Simulation summary

optB88-vdW//rev-vdW-DF2 run on dissociation of adsorbed HCOOH into adsorbed CHOH and O on Mo(110) (remark: not checked against measurements) finished: reaction energy (each species adsorbed separately) = -1.10 eV
r2SCAN+rVV10//rev-vdW-DF2 run on dissociation of adsorbed CCHCHCHCCH2CH2CO into adsorbed CCHCHCHCCHCH2CO and H on Rh(111) (remark: not checked against measurements; the slab's lower magnetic state isn't used) finished: reaction energy (each species adsorbed separately) = -0.17 eV
r2SCAN+rVV10//rev-vdW-DF2 run on reaction cyclo[CCCHCHCH]* → CCHCHCHC* on Al-terminated γ-TiAl(110) (remark: not checked against measurements; the slab's lower magnetic state isn't used) finished: reaction energy (each species adsorbed separately) = -0.58 eV
RPBE//rev-vdW-DF2 run on elementary step Al(CH3)Cl* → AlCl* + CH3* on NiAl(110) with mixed Al/Ni termination (remark: this method puts whole depositions too far uphill) finished: reaction energy (each species adsorbed separately) = 0.68 eV
r2SCAN+rVV10//rev-vdW-DF2 run on SiHF3* → SiHF2* + F* on the Si-terminated TaSi2(10-12) surface (remark: not checked against measurements) finished: reaction energy (each species adsorbed separately) = -0.16 eV
HSE06-D3(BJ)//r2SCAN+rVV10 run on amorphous Al2O3 with 7.2 OH per nm², reaction O-H* + AlMe2(OiPr) → O-AlMe2* + iPrOH (AlMe2(OiPr) = isopropoxodimethylaluminium) at a full inhibitor layer of (dimethylamino)trimethylsilane (bound by SiMe3(NMe2) + H* → SiC3H9* + C2H7N; 2.7 per nm²), 1.11 nm² cell (remark: not checked against measurements; one patch of a glass that a learned potential made; the slab has a lower form) finished: reaction energy (from the separated reactants to the adsorbed products) = -1.27 eV, reaction energy (from the separated reactants to the separated products) = -0.37 eV
ωB97M-V//r2SCAN+rVV10 with a CCSD(T) cluster correction run on amorphous SiO2 with 4.1 OH per nm², reaction O-H* + SiH3Cl → O-SiH2Cl* + H2, 1.45 nm² cell (remark: not checked against measurements; one patch of a glass that a learned potential made; the slab has a lower form) finished: reaction energy (from the separated reactants to the adsorbed products) = -1.00 eV, reaction energy (from the separated reactants to the separated products) = -0.95 eV, desorption energy of the gaseous product = 0.06 eV
r2SCAN+rVV10//rev-vdW-DF2 run on reaction cyclo[C(CH3)(O)CHCHCHCH]* → (MeCp)* + O* on Ir(211) (remark: not checked against measurements) finished: reaction energy (each species adsorbed separately) = -0.93 eV
RPBE//rev-vdW-DF2 run on reaction Ru(cymene)(chd)* + O* → Ru(cyclo[C(C(CH3)2)CHCHC(CH3)CHCH])(chd)* + OH* on Ru(10-11), chd: 1,3-cyclohexadiene, cymene: p-cymene (remark: this method puts whole depositions too far uphill) finished: reaction energy (each species adsorbed separately) = -1.13 eV
optB88-vdW//rev-vdW-DF2 run on transfer of SiI3 from adsorbed cyclo[CH(SiI3)CHCHCHCH] to the Si-terminated (112) face of tetragonal MoSi2 to leave adsorbed Cp (remark: not checked against measurements; the surface itself rearranges) finished: reaction energy (each species adsorbed separately) = -0.32 eV
RPBE//r2SCAN+rVV10 run on dimer-reconstructed Si(100)-(2×1) surface with each dimer atom capped by one F, etch step (*Ge)2SiF2 → the surface without it + SiF2(g) (SiF2 leaving; once the site has reacted with 1 F2; Ge in place of two of the site's Si neighbours), 1.18 nm² slab cell (remark: r2SCAN+rVV10 missed its lab check on desorption) finished: reaction energy (to the separated products) = 1.49 eV, desorption energy of the gaseous product = -0.13 eV
r2SCAN+rVV10 run on clean W(110), reaction [C2H5O]* + HfI4 → I* + [C2H5O]HfI3 at a full inhibitor layer of ethanol (bound by EtOH → C2H5O* + ½ H2; 6.7 per nm²), in-plane cell area 1.48 nm² (remark: not checked against measurements; the separated products may be too high) finished: reaction energy (from the separated reactants to the separated products) = -1.09 eV
RPBE//rev-vdW-DF2 run on reaction Ir(Me-amd)(CO)2* → Ir(CH3NC(CH3)NCH2)(CO)2* + H* on Al/Ir-terminated IrAl(110), Me-amd: N,N'-dimethylacetamidinate (remark: this method puts whole depositions too far uphill) finished: reaction energy (each species adsorbed separately) = -0.15 eV
RPBE//rev-vdW-DF2 run on Al(CH3)2ClI* → Al(CH3)2I* + Cl* on the Al-terminated Al3Ti(110) surface (remark: this method puts whole depositions too far uphill; an adsorbate has partly split) finished: reaction energy (each species adsorbed separately) = 0.20 eV
RPBE//rev-vdW-DF2 run on the reaction SiClCH2CHCH2* → SiCH2CHCH2* + Cl* on Si-terminated MnP-type RhSi(011) (axes b < a < c) (remark: not checked against measurements) finished: reaction energy (each species adsorbed separately) = -0.53 eV
rev-vdW-DF2 on r2SCAN+rVV10 geometries run on hydrogenated amorphous Si network (H12Si108) in which 10% of the atoms are H, reaction Si-Si + NH3 → Si-NH2 + H-Si of one molecule with one Si-Si bond, at a 2.36 Å bond chosen as representative, where the Si under attack is bound to 4 Si and the departing Si to 4 Si, the latter's back bonds at 88°, 102° and 111° to the bond (remark: the same calculation in r2SCAN+rVV10 missed its lab check on reaction energies; a learned potential made the glass; other bonds change too; some cells of the glass have a lower form; the search may have missed a lower form) finished: reaction energy (from the free gas and the empty glass, negative if favourable) = 2.10 eV
rev-vdW-DF2//r2SCAN+rVV10 run on RuAl(110) with 4.0 chlorine atoms per square nanometre on the terrace, etch step *AlCl2 + *Cl → AlCl3(g) (the Al is an adatom, and takes Cl from the terrace), 1.00 nm² slab cell (remark: not checked against measurements; its electronic state is in doubt; r2SCAN+rVV10's magnetism here may be an artefact) finished: reaction energy (to the separated products) = 2.28 eV, reaction energy (to the adsorbed products, before desorption) = 0.17 eV, desorption energy of the gaseous product = 2.11 eV, reaction energy (to the adsorbed product in its lowest form found) = -0.09 eV, desorption energy of the gaseous product (from its lowest adsorbed form found) = 2.37 eV
optB88-vdW//rev-vdW-DF2 run on CH3* → CH2* + H* on Co/Si-terminated CoSi(100) (remark: not checked against measurements) finished: reaction energy (each species adsorbed separately) = 0.46 eV
optB88-vdW//rev-vdW-DF2 run on the reaction Si2Cl6* → 2 SiCl3* on Si-terminated C54-TiSi2(111) (remark: not checked against measurements) finished: reaction energy (each species adsorbed separately) = -1.13 eV
RPBE//r2SCAN+rVV10 run on O-covered TiN(111) (1 ML O in the sites the next N layer would occupy), 1/3 of the O carrying H, reaction O-H* + Ru(tmm)(CO)3 → O-Ru(CO)3(tmm·H)* (Ru(tmm)(CO)3 = tricarbonyl(trimethylenemethane)ruthenium), in-plane cell area 0.93 nm² (remark: not checked against measurements) finished: reaction energy (from the separated reactants to the adsorbed products) = 0.97 eV
optB88-vdW//rev-vdW-DF2 run on the reaction CH3C(O)O* → CH3CO* + O* on Cu(111) (remark: not checked against measurements) finished: reaction energy (each species adsorbed separately) = 1.59 eV
rev-vdW-DF2 run on CH4* → CH3* + H* on the Si-terminated NbSi2(10-12) surface (remark: not checked against measurements) finished: reaction energy (each species adsorbed separately) = -0.41 eV
RPBE//rev-vdW-DF2 run on reaction Co(iPr-amd)2* + H* → Co(iPr-amd)* + HiPr-amd* on Al/Co-terminated CoAl(110), HiPr-amd: N,N'-diisopropylacetamidine, iPr-amd: N,N'-diisopropylacetamidinate (remark: this method puts whole depositions too far uphill; the program warned about an electronic state) finished: reaction energy (each species adsorbed separately) = -0.52 eV
optB88-vdW//rev-vdW-DF2 run on the reaction SiHN(CH3)2* → SiN(CH3)2* + H* on Ru/Si-terminated CsCl-type RuSi(110) (remark: not checked against measurements) finished: reaction energy (each species adsorbed separately) = 0.17 eV